## tetragonal GeO2, Ag-for-Ge substitution, charge -1, spin 1, about D2h symmetry, nucleus: O with 3 Ge at 1.87 to 1.90 Å, 4.46 Å from the atom with the most spin, mean of 8 alike
HSE06 results
smallest-magnitude principal value of the ¹⁷O hyperfine tensor: -0.29 MHz
¹⁷O HFC principal value Aii (second largest in magnitude): -0.35 MHz
largest-magnitude principal value of the ¹⁷O hyperfine tensor: -2.54 MHz
A_iso^core(¹⁷O): 0.49 MHz

## monoclinic HfO2, Ag-for-Hf substitution, charge 0, spin 1/2, about C1 symmetry, nucleus: O with 1 Ag at 1.97 Å and 2 Hf at 2.09 to 2.12 Å, 2.76 Å from the atom with the most spin
HSE06 results
smallest-magnitude principal value of the ¹⁷O hyperfine tensor: -2.65 MHz
¹⁷O HFC principal value Aii (second largest in magnitude): -2.87 MHz
largest-magnitude principal value of the ¹⁷O hyperfine tensor: -14.4 MHz
A_iso^core(¹⁷O): 3.11 MHz

## rutile (O2Ti), Tc-for-Ti substitution, charge 0, spin 3/2, about D2h symmetry, nucleus: O with 2 Ti at 1.94 to 1.96 Å and 1 Tc at 1.99 Å, 1.99 Å from the atom with the most spin, mean of 4 alike
HSE06 results
smallest-magnitude principal value of the ¹⁷O hyperfine tensor: -1.67 MHz
¹⁷O HFC principal value Aii (second largest in magnitude): -3.65 MHz
largest-magnitude principal value of the ¹⁷O hyperfine tensor: 4.94 MHz
A_iso^core(¹⁷O): 2.66 MHz

## hexagonal La2O3 (P-3m1), Ge on La's site next to interstitial O, charge +2, spin 1/2, about C1 symmetry, nucleus: O with 1 O at 1.32 Å and 5 La at 2.61 to 3.20 Å, 1.32 Å from the atom with the most spin
HSE06 results
smallest-magnitude principal value of the ¹⁷O hyperfine tensor: 30.3 MHz
¹⁷O HFC principal value Aii (second largest in magnitude): 34.2 MHz
largest-magnitude principal value of the ¹⁷O hyperfine tensor: -165 MHz
A_iso^core(¹⁷O): 53.3 MHz

## monoclinic ZrO2 (P21/c), Rh on Zr's site, charge -2, spin 1/2, about C1 symmetry, nucleus: O with 2 Zr at 2.00 to 2.11 Å and 1 Rh at 2.15 Å, 2.15 Å from the atom with the most spin
HSE06 results
remark: this charge is never the stable one
smallest-magnitude principal value of the ¹⁷O hyperfine tensor: -22.2 MHz
¹⁷O HFC principal value Aii (second largest in magnitude): -22.3 MHz
largest-magnitude principal value of the ¹⁷O hyperfine tensor: -30.0 MHz
A_iso^core(¹⁷O): 1.26 MHz

## GaInO4Zn (P2/m), W–vacancy complex (W_In–V_In), Ga and Zn ordered in rows, charge -1, spin 1/2, on the In site with 6 O at a mean 2.19 Å and the In site with 6 O at a mean 2.19 Å, about C1 symmetry, nucleus: O with 1 W at 2.03 Å, 1 Zn at 2.03 Å and 2 In at 2.21 to 2.22 Å, 2.03 Å from the atom with the most spin
HSE06 results
remark: sensitive to the k-mesh
smallest-magnitude principal value of the ¹⁷O hyperfine tensor: -0.72 MHz
¹⁷O HFC principal value Aii (second largest in magnitude): -0.98 MHz
largest-magnitude principal value of the ¹⁷O hyperfine tensor: -13.6 MHz
A_iso^core(¹⁷O): 1.27 MHz

## theta-Al2O3, Mg–Si complex (Mg_Al–Si_Al), charge +1, spin 1/2, on the Al site with 4 O at a mean 1.77 Å and the Al site with 6 O at a mean 1.93 Å, about C1 symmetry, nucleus: O with 2 Al at 1.83 to 1.96 Å and 1 Mg at 2.12 Å, with the most spin
HSE06 results
remark: HSE06, which gave the structure, may spread the hole too far
smallest-magnitude principal value of the ¹⁷O hyperfine tensor: 70.7 MHz
¹⁷O HFC principal value Aii (second largest in magnitude): 71.1 MHz
largest-magnitude principal value of the ¹⁷O hyperfine tensor: -292 MHz
A_iso^core(¹⁷O): 101 MHz

## 4H-CSi, P–O complex (P_C–O_i), 4H polytype, charge 0, spin 1/2, on the quasi-cubic site of C, about C1 symmetry, nucleus: O with 1 P at 1.56 Å and 1 Si at 1.62 Å, part of the defect, 1.62 Å from the atom with the most spin
HSE06 results
remark: this charge is never the stable one; probably depends on the cell's size; sensitive to the k-mesh
smallest-magnitude principal value of the ¹⁷O hyperfine tensor: -46.9 MHz
¹⁷O HFC principal value Aii (second largest in magnitude): -48.1 MHz
largest-magnitude principal value of the ¹⁷O hyperfine tensor: -50.7 MHz
A_iso^core(¹⁷O): -1.11 MHz

## HfO4Zr (Pc), Rh-for-Hf substitution, polar orthorhombic phase, Hf and Zr in alternate (001) planes, charge -2, spin 1/2, about C1 symmetry, nucleus: O with 2 Zr at 2.14 to 2.22 Å, 1 Rh at 2.15 Å and 1 Hf at 2.22 Å, 2.15 Å from the atom with the most spin
HSE06 results
smallest-magnitude principal value of the ¹⁷O hyperfine tensor: -7.61 MHz
¹⁷O HFC principal value Aii (second largest in magnitude): -7.81 MHz
largest-magnitude principal value of the ¹⁷O hyperfine tensor: -11.6 MHz
A_iso^core(¹⁷O): 0.29 MHz

## rutile SnO2 (P42/mnm), Pt on Sn's site, charge +1, spin 1/2, about D2h symmetry, nucleus: O with 1 Pt at 2.00 Å and 2 Sn at 2.08 to 2.11 Å, 2.0 Å from the atom with the most spin, mean of 4 alike
HSE06 results
smallest-magnitude principal value of the ¹⁷O hyperfine tensor: 2.23 MHz
¹⁷O HFC principal value Aii (second largest in magnitude): 3.34 MHz
largest-magnitude principal value of the ¹⁷O hyperfine tensor: -14.0 MHz
A_iso^core(¹⁷O): 3.83 MHz

## β-Ga2O3 (C2/m), Cl on O's site next to Li on Ga's site, charge +1, spin 1, on the Ga site with 4 O at a mean 1.84 Å and the O site with 3 Ga at a mean 1.91 Å, about Cs symmetry, nucleus: O with 1 Li at 1.84 Å and 2 Ga at 1.89 to 1.99 Å, with the most spin, mean of 2 alike
HSE06 results
smallest-magnitude principal value of the ¹⁷O hyperfine tensor: 29.1 MHz
¹⁷O HFC principal value Aii (second largest in magnitude): 30.3 MHz
largest-magnitude principal value of the ¹⁷O hyperfine tensor: -152 MHz
A_iso^core(¹⁷O): 51.6 MHz

## hafnon (HfO4Si), Zn-for-Hf substitution, charge -1, spin 1/2, about Cs symmetry, nucleus: O with 1 Si at 1.67 Å and 1 Hf at 2.16 Å, with the most spin
HSE06 results
remark: this charge is never the stable one
smallest-magnitude principal value of the ¹⁷O hyperfine tensor: 65.0 MHz
¹⁷O HFC principal value Aii (second largest in magnitude): 66.3 MHz
largest-magnitude principal value of the ¹⁷O hyperfine tensor: -280 MHz
A_iso^core(¹⁷O): 96.9 MHz

## C (Fd-3m), Mg on C's site next to O on C's site, charge 0, spin 1, about Cs symmetry, nucleus: O with 2 C at 1.42 Å and 1 Mg at 1.73 Å, part of the defect, 2.08 Å from the atom with the most spin
HSE06 results
remark: the ground state is unsure
smallest-magnitude principal value of the ¹⁷O hyperfine tensor: -79.6 MHz
¹⁷O HFC principal value Aii (second largest in magnitude): -80.6 MHz
largest-magnitude principal value of the ¹⁷O hyperfine tensor: -102 MHz
A_iso^core(¹⁷O): 4.62 MHz

## wurtzite OZn (P63mc), Li–vacancy complex (Li_Zn–V_O), charge 0, spin 1/2, about Cs symmetry, nucleus: O with 4 Zn at 1.94 to 1.99 Å, 1.94 Å from the atom with the most spin, mean of 2 alike, the higher in isotropic coupling's size of 2 such
HSE06 results
remark: this charge is never the stable one
smallest-magnitude principal value of the ¹⁷O hyperfine tensor: -21.0 MHz
¹⁷O HFC principal value Aii (second largest in magnitude): -21.1 MHz
largest-magnitude principal value of the ¹⁷O hyperfine tensor: -36.5 MHz
A_iso^core(¹⁷O): 3.84 MHz

## zircon (O4SiZr), oxygen divacancy (V_O–V_O), charge -1, spin 1/2, about C2 symmetry, nucleus: O with 1 Si at 1.62 Å and 2 Zr at 2.13 to 2.26 Å, 3.96 Å from the atom with the most spin, mean of 2 alike
HSE06 results
remark: this charge is never the stable one
smallest-magnitude principal value of the ¹⁷O hyperfine tensor: -5.31 MHz
¹⁷O HFC principal value Aii (second largest in magnitude): -5.37 MHz
largest-magnitude principal value of the ¹⁷O hyperfine tensor: -8.46 MHz
A_iso^core(¹⁷O): 0.60 MHz

## MgO (Fm-3m), Ti on Mg's site next to interstitial H, charge -1, spin 1, about C3v symmetry, nucleus: O with 5 Mg at 2.05 to 2.12 Å and 1 Ti at 2.23 Å, 2.23 Å from the atom with the most spin, mean of 3 alike
HSE06 results
smallest-magnitude principal value of the ¹⁷O hyperfine tensor: -0.94 MHz
¹⁷O HFC principal value Aii (second largest in magnitude): 1.00 MHz
largest-magnitude principal value of the ¹⁷O hyperfine tensor: 2.65 MHz
A_iso^core(¹⁷O): 0.58 MHz